Computed values

crystal; space group; method; result
C28H30N4O14S2; P-1; r2SCAN+rVV10 shifted to the HSE06 gap; "zero-frequency electronic refractive index 1.73; high-frequency dielectric constant ε_∞ 3.00; index of refraction at 589 nm 1.77; zero-frequency electronic birefringence Δn(0) 0.274; optical anisotropy Δn (589 nm) 0.311; Abbe number 24"
NbV4Ga; Cmmm; r²SCAN; maximum local spin magnetic moment μ_spin within a sphere 1.20 Bohr magnetons